PdK₂S₂ (Immm), Cu dopant on a Pd site, 1 in 7
functional: DFT (PBEsol)
calculated gap between filled and empty levels: 0.223 eV

Ti₄CO₅ (P-1), neutral O vacancy defect (site 1 of 3), 30-atom cell, from the pure elements
functional: SOGGA11
remark: doubtful: it includes the strain energy of another functional's geometry
formation energy: 4.53 eV

alpha-cristobalite BeF₂(001) surface (P4₁2₁2), 5.0 Å film
functional: DFT (r2SCAN)
surface energy: 0.85 J/m2

Pt₃SnZrSe₁₀ (P3m1), neutral Se vacancy defect (site 5 of 10), 45-atom cell, from the pure elements
functional: HSE06+D3(BJ)
remark: doubtful: it includes the strain energy of another functional's geometry
formation energy: 1.73 eV

Sr₅BaS₃I₆ (Cm)
functional: rVV10
formation energy: -2.15 eV/atom

BiSbSe₃ (Pmn2₁)
functional: r²SCAN+D4
remark: doubtful: it includes the strain energy of another functional's geometry
formation energy: -0.35 eV/atom

baddeleyite-type TiO₂, Lu dopant on a Ti site, 1 in 8
functional: hybrid DFT (HSE06)
remark: doubtful: it includes the strain energy of another functional's geometry
substitution energy: 2.54 eV

Zn₂Cd₃S₃Te₂(010) surface (Cm), 4.2 Å film
functional: vdW-DF2
ionization potential: 6.00 eV

GaSiTe₄ (I-4), Ge dopant on a Ga site, 1 in 8
functional: r²SCAN+SOC
remark: doubtful: it includes the strain energy of another functional's geometry
substitution energy: 0.48 eV

Cu₂AgPd₃ (P4/mmm), neutral Pd vacancy defect (8-fold site), 24-atom cell, from the pure elements
functional: rev-vdW-DF2
remark: doubtful: it includes the strain energy of another functional's geometry
formation energy: 1.12 eV

Bi₄Ti(001) surface (C2/c), 9.0 Å film
functional: DFT (PBEsol)
surface energy: 0.60 J/m2

AlLiSi₂O₆ (C222), neutral O vacancy defect (3-fold site), 40-atom cell
functional: hybrid DFT (HSE06)
mean outward shift of the defect site's first shell of neighbours: -0.073 Å
largest shift of a host atom: 0.283 Å